DFT results

- OSSb2Ta2 (No. 2): WC DOS near E_F (about ±0.4 eV) 0.462 states/eV per atom